DFT results

Ge2ZnS2Te in P-3m1 by MACE-MPA-0 (machine-learned potential) => volume 21.3 Å³/atom
ordered Ge1.5Si0.5C in Cm by r²SCAN => volume 14.8 Å³/atom